compound, space group, system, theory, remark, result
Ge, -, "(Si_Ge–V_Ge) defect complex, net spin 2 μB at charge -2 and 1 μB at charge -3", HISS, the spin is unsure; the pair isn't bound at some charges; such values missed their lab check, "ΔE_rel at q = -2, initial geometry q = -3 0.10 eV; Huang–Rhys factor in charge state -2, starting from the geometry of charge state -3 8.6; effective phonon energy at charge -2, -2/-3 configuration coordinate 12 meV; ΔE_rel at q = -3, initial geometry q = -2 0.13 eV; Huang–Rhys factor in charge state -3, starting from the geometry of charge state -2 11; effective phonon energy at charge -3, -2/-3 configuration coordinate 12 meV"
InGaZnO4, "P2/m, no. 10", "(Hf_In–F_i) defect complex, with its cations ordered, on the In site with 6 O neighbours at a mean 2.19 Å, net spin 1 μB at charge +1 and 0 μB at charge 0, in a metastable form at charge +1", HSE06 hybrid DFT, from an extrapolated curve; such values missed their lab check, "ΔE_rel at q = +1, initial geometry q = 0 0.84 eV; Huang–Rhys factor in charge state +1, starting from the geometry of charge state 0 39"
alpha-quartz SiO2, -, "(S_O–Zr_Si) defect complex, net spin 0 μB at charge +2 and 1 μB at charge +1, in a metastable form at charge +2", DD-r2SCAN, it has rearranged away from the named sites; a lower electronic state was found; such values missed their lab check, "ΔE_rel at q = +2, initial geometry q = +1 2.55 eV; ΔE_rel at q = +1, initial geometry q = +2 3.99 eV"
monoclinic ZrO2, "P21/c, no. 14", "Tc_Zr center, net spin 2 μB at charge -3 and 1 μB at charge -4, in a metastable form at charge -3", HSE06 hybrid DFT, one charge is never the lowest (negative U); such values missed their lab check, "ΔE_rel at q = -3, initial geometry q = -4 1.51 eV; ΔE_rel at q = -4, initial geometry q = -3 0.82 eV"
MgO, -, "Ge_Mg center, net spin 0 μB at charge +2 and 1 μB at charge +1", DD-r2SCAN, one charge is never the lowest (negative U); from an extrapolated curve; such values missed their lab check, "ΔE_rel at q = +1, initial geometry q = +2 2.18 eV; Huang–Rhys factor in charge state +1, starting from the geometry of charge state +2 36"
AlN, -, "(Hf_Al–V_N) defect complex, net spin 2 μB at charge 0 and 1 μB at charge -1", HISS, such values missed their lab check, "ΔE_rel at q = 0, initial geometry q = -1 0.75 eV; Huang–Rhys factor in charge state 0, starting from the geometry of charge state -1 12; effective phonon energy at charge 0, 0/-1 configuration coordinate 53 meV; ΔE_rel at q = -1, initial geometry q = 0 0.73 eV; Huang–Rhys factor in charge state -1, starting from the geometry of charge state 0 12; effective phonon energy at charge -1, 0/-1 configuration coordinate 53 meV"
anatase (TiO2), -, "Ni_Ti center, net spin 1 μB at charge +1 and 0 μB at charge 0", HISS, the same atoms are lower as another defect; a lower electronic state was found; such values missed their lab check, "ΔE_rel at q = +1, initial geometry q = 0 1.47 eV; Huang–Rhys factor in charge state +1, starting from the geometry of charge state 0 37; effective phonon energy at charge +1, +1/0 configuration coordinate 36 meV; ΔE_rel at q = 0, initial geometry q = +1 1.48 eV; Huang–Rhys factor in charge state 0, starting from the geometry of charge state +1 29; effective phonon energy at charge 0, +1/0 configuration coordinate 47 meV"
C, "Fd-3m, no. 227", "Pd_C center, net spin 1 μB at charge +1 and 2 μB at charge 0", DD-r2SCAN, the spin is unsure; such values missed their lab check, "ΔE_rel at q = +1, initial geometry q = 0 0.26 eV; Huang–Rhys factor in charge state +1, starting from the geometry of charge state 0 7.7; effective phonon energy at charge +1, +1/0 configuration coordinate 34 meV; ΔE_rel at q = 0, initial geometry q = +1 0.24 eV; Huang–Rhys factor in charge state 0, starting from the geometry of charge state +1 7.2; effective phonon energy at charge 0, +1/0 configuration coordinate 33 meV"